Simulation summary

[r2SCAN+rVV10] BaY2Bi2O (space group P4/mmm): formation energy per atom = -1.83 eV/atom
[a learned potential, on a structure that the potential relaxed and DFT didn't] Co2Sm2Si2B (space group C2/m, #12): volume after relaxation with a machine-learning interatomic potential instead of DFT = 16.02 Å³ per atom, energy of formation ΔEf from a machine-learned interatomic potential at the geometry optimized with that potential rather than DFT = -0.664 eV/atom, ΔE_MLIP vs. competing phases (MLIP-relaxed, not DFT-relaxed) = 40 meV atom⁻¹
[r2SCAN+rVV10] Zn2HgO3 (space group P21, #4): volume per atom = 13.1 Å³ per atom
[r²SCAN] TiMnN2 (space group Pna21, #33): largest local moment = 3.72 μB, saturation magnetization = 0.00 T, energetic preference for ferromagnetism over the lowest-lying alternative ordering = -197 meV per magnetic atom